DFT results

SrZrO2Te (space group P4/mmm) was studied in MACE-MPA-0 (machine-learned potential), where its min. optical phonon freq. at Γ (imag. as negative) equals -210.4 cm^-1. MgCdGa4O8 (space group F-43m) was studied in PBEsol, where its min. optical phonon freq. at Γ (imag. as negative) equals 129.5 cm^-1, its ε_∞ (isotropic average) equals 4.093, its mean long-wavelength refractive index equals 2.023 and its double refraction (n_e − n_o) equals 0.000. A nanosheet of chromium disulfide was studied in PET-OMat-S (machine-learned potential), where its min. optical phonon freq. at Γ (imag. as negative) equals 264.9 cm^-1. Within PET-OMat-S (machine-learned potential), PtRuGeSi (space group P4mm) is found to have a min. optical phonon freq. at Γ (imag. as negative) of 96.21 cm^-1. Within PET-MAD-S 1.6+D3(BJ) (machine-learned potential), AlB2N2P (space group Cm) (-1% strain applied along the [001] axis) is found to have a min. optical phonon freq. at Γ (imag. as negative) of 184.5 cm^-1. Within optB88-vdW, WMoSe4 (space group P-6m2) is found to have a min. optical phonon freq. at Γ (imag. as negative) of 31.70 cm^-1. A nanosheet of molybdenum(IV) sulfide (+0.5% in-plane uniaxial strain perpendicular to the shortest lattice vector) was studied in non-SCC DFTB+LJ (tight binding), where its min. optical phonon freq. at Γ (imag. as negative) equals 479.8 cm^-1. Within MACE-MPA-0 (machine-learned potential), MnCoSn2 (space group P6/mmm) is found to have a min. optical phonon freq. at Γ (imag. as negative) of 67.81 cm^-1.